Computed values

1. wurtzite-kesterite silver zinc tin sulfide, bands: hse06, direction: fastest, kelvin: 300, field: 100, length: 50: ensemble Monte Carlo (on r2SCAN's valleys corrected by HSE06) mean electron velocity over the first 50 nm of travel (E = 100 kV/cm) 2.59 10⁷ cm/s, μ_e along the field (Monte Carlo) 710 cm²/(V s)
2. As2 O6 Pb1 (P-31m, #162), bands: hse06, direction: fastest, kelvin: 300, field: 100, length: 50: ensemble Monte Carlo (on r2SCAN's valleys corrected by HSE06) mean electron velocity over the first 50 nm of travel (E = 100 kV/cm) 0.65 10⁷ cm/s, μ_e along the field (Monte Carlo) 83 cm²/(V s)
3. S2 Se1 Zn3 (Imm2, #44): ensemble Monte Carlo (on r2SCAN's valleys corrected by HSE06) mean electron velocity over the first 50 nm of travel (E = 100 kV/cm) 2.51 10⁷ cm/s, electron drift velocity at 100 kV/cm 1.29 10⁷ cm/s
4. Ag1 Hg1 In1 S3 Se1 Zn1 (P1, #1), bands: hse06, direction: fastest, kelvin: 300, field: 100, length: 50: ensemble Monte Carlo (on r2SCAN's valleys corrected by HSE06) mean electron velocity over the first 50 nm of travel (E = 100 kV/cm) 3.24 10⁷ cm/s, μ_e along the field (Monte Carlo) 740 cm²/(V s)
5. Cd1 Hg2 S3 Se1 Zn1 (Cm, #8), bands: hse06, direction: fastest, kelvin: 300, field: 100, length: 50, deformation: 2: ensemble Monte Carlo (on r2SCAN's valleys corrected by HSE06, with an input set by hand) (remark: with an input chosen by hand) mean electron velocity over the first 50 nm of travel (E = 100 kV/cm) 3.51 10⁷ cm/s, μ_e along the field (Monte Carlo) 850 cm²/(V s)
6. Ag1 Ga1 Hg2 S4 (I-42m, #121), bands: hse06, direction: fastest, kelvin: 300, field: 100, length: 50: ensemble Monte Carlo (on r2SCAN's valleys corrected by HSE06) mean electron velocity over the first 50 nm of travel (E = 100 kV/cm) 3.20 10⁷ cm/s, μ_e along the field (Monte Carlo) 670 cm²/(V s)
7. CuAu-ordered silver indium sulfide, bands: hse06, direction: fastest, kelvin: 300, field: 100, length: 50: ensemble Monte Carlo (on r2SCAN's valleys corrected by HSE06) mean electron velocity over the first 50 nm of travel (E = 100 kV/cm) 3.06 10⁷ cm/s, μ_e along the field (Monte Carlo) 920 cm²/(V s)
8. Al1 As3 In4 Li2 Se4 (I-4m2, #119), bands: hse06, direction: fastest, kelvin: 300, field: 100, length: 50: ensemble Monte Carlo (on r2SCAN's valleys corrected by HSE06) mean electron velocity over the first 50 nm of travel (E = 100 kV/cm) 3.94 10⁷ cm/s, μ_e along the field (Monte Carlo) 1500 cm²/(V s)
9. Ag1 In1 Se4 Sn1 (I-4, #82), bands: hse06, direction: fastest, kelvin: 300, field: 100, length: 50: ensemble Monte Carlo (on r2SCAN's valleys corrected by HSE06) mean electron velocity over the first 50 nm of travel (E = 100 kV/cm) 3.24 10⁷ cm/s, μ_e along the field (Monte Carlo) 980 cm²/(V s)
10. In2 P2 Sr1 (P63/mmc, #194): ensemble Monte Carlo (on r2SCAN's valleys corrected by HSE06) mean electron velocity over the first 50 nm of travel (E = 100 kV/cm) 2.08 10⁷ cm/s, electron drift velocity at 100 kV/cm 0.76 10⁷ cm/s
11. Ag1 In1 Mg2 S4 (Cm, #8): ensemble Monte Carlo (on r2SCAN's valleys corrected by HSE06) mean electron velocity over the first 50 nm of travel (E = 100 kV/cm) 1.82 10⁷ cm/s, electron drift velocity at 100 kV/cm 1.82 10⁷ cm/s
12. ordered Mg0.5Cd0.5Te (P-4m2, #115), bands: hse06, direction: fastest, kelvin: 300, field: 100, length: 50: ensemble Monte Carlo (on r2SCAN's valleys corrected by HSE06) mean electron velocity over the first 50 nm of travel (E = 100 kV/cm) 3.00 10⁷ cm/s, μ_e along the field (Monte Carlo) 610 cm²/(V s)
13. Ga1 In1 Se3 (R3m, #160), bands: hse06, direction: fastest, kelvin: 300, field: 100, length: 50: ensemble Monte Carlo (on r2SCAN's valleys corrected by HSE06) mean electron velocity over the first 50 nm of travel (E = 100 kV/cm) 3.57 10⁷ cm/s, μ_e along the field (Monte Carlo) 910 cm²/(V s)
14. As2 Ga1 In2 Li1 Se2 (P-4m2, #115), bands: hse06, direction: fastest, kelvin: 300, field: 100, length: 50: ensemble Monte Carlo (on r2SCAN's valleys corrected by HSE06) mean electron velocity over the first 50 nm of travel (E = 100 kV/cm) 4.16 10⁷ cm/s, μ_e along the field (Monte Carlo) 1700 cm²/(V s)
15. Cd1 Hg2 Mg1 S4 (I-42m, #121): ensemble Monte Carlo (on r2SCAN's valleys corrected by HSE06) mean electron velocity over the first 50 nm of travel (E = 100 kV/cm) 2.38 10⁷ cm/s, electron drift velocity at 100 kV/cm 1.53 10⁷ cm/s
16. MgInAlS4 (I-4), bands: hse06, direction: fastest, kelvin: 300, field: 100, length: 50: ensemble Monte Carlo (on r2SCAN's valleys corrected by HSE06) mean electron velocity over the first 50 nm of travel (E = 100 kV/cm) 1.29 10⁷ cm/s, μ_e along the field (Monte Carlo) 230 cm²/(V s)
17. Al1 In1 Se3 (Cm, #8), bands: hse06, direction: fastest, kelvin: 300, field: 100, length: 50: ensemble Monte Carlo (on r2SCAN's valleys corrected by HSE06) mean electron velocity over the first 50 nm of travel (E = 100 kV/cm) 2.30 10⁷ cm/s, μ_e along the field (Monte Carlo) 430 cm²/(V s)
18. Mg1 S1 Se2 Zn2 (P3m1, #156), bands: hse06, direction: fastest, kelvin: 300, field: 100, length: 50, mass: 0.1: ensemble Monte Carlo (on r2SCAN's valleys corrected by HSE06, with an input set by hand) (remark: with an input chosen by hand) mean electron velocity over the first 50 nm of travel (E = 100 kV/cm) 3.75 10⁷ cm/s, μ_e along the field (Monte Carlo) 1000 cm²/(V s)